DFT results

Calculations on L12 HfPt3 (-1.5% (001) biaxial strain) with SevenNet-0 (machine-learned potential) yield a lowest optical phonon frequency at Γ (imaginary shown as negative) of 49.23 cm⁻¹.
With DFT-r2SCAN, we obtain for Cu2SnS3 (No. 44) (-2% (001) biaxial strain) (remark: without LO-TO splitting) a highest optical phonon frequency at Γ of 359 cm⁻¹.
Calculations on Sr2CuAg (No. 123) with DFT (LDA) yield a density of states N(E) averaged over approximately EF ± 0.2 eV of 0.715 states/eV per atom and an average Fermi velocity of 5.017 10⁵ m/s.
Calculations on ZnSnO3 (Amm2) with DFT-PBEsol yield a ΔHf of -1.34 eV/atom.